Within r2SCAN + spin-orbit coupling, Ge1 Rh1 S3 (C2/m, monoclinic) is found to have a valence spin splitting of 0.00 meV, a valence spin splitting coefficient α of 0.00 eV Å, a conduction spin splitting of 0.00 meV and a conduction spin splitting coefficient α of 0.00 eV Å.